crystal; space group; system; theory; nearest-neighbor distance of Cd at the dislocation core, charge state 0 [Å]; Löwdin Q(Cd), core site, charge state 0 [e]; core-centre distance of the minimum-energy site, charge 0 [Å]; percentage excess in Voronoi volume, in the pristine core, at its preferred site in charge state 0 [%]
Si; Fd-3m; Cd on Si's site at the 90° Shockley partial, Burgers vector 1/6⟨112⟩, line along ⟨110⟩, glide plane (111), core structure: glide set, with the single-period reconstruction, one defect per 15.4 Å of line; r²SCAN; 2.51; 1.27; 1.3; -1.2